Simulation summary

gas-phase dissociative ionization e⁻ + C6F14 → n-C4F9 + C2F5⁺ + 2 e⁻, parent molecule: perfluorohexane by ωB97M-V//ωB97X-D3(BJ) -> thermodynamic threshold (T = 0 K) 12.86 eV
gas-phase electron-impact dissociative ionization e + Ru(CO)(NH₃) → Ru(NH₃)⁺ + CO + 2e by B2GP-PLYP-D3(BJ)//ωB97X-D3(BJ) (remark: not checked against measurements) -> thermodynamic threshold (T = 0 K) 8.65 eV
gas-phase electron-impact dissociative ionization e + SiBrI₃ → SiI₃⁺ + Br + 2e by ωB97M-V//ωB97X-D3(BJ) (remark: not checked against measurements) -> thermodynamic threshold (T = 0 K) 10.78 eV
the gas-phase dissociative ionization e⁻ + nBu → 1-C4H8 + H⁺ + 2 e⁻, parent molecule: butyl radical by CCSD(T)//ωB97X-D3(BJ) (remark: not checked against measurements) -> thermodynamic threshold (T = 0 K) 14.99 eV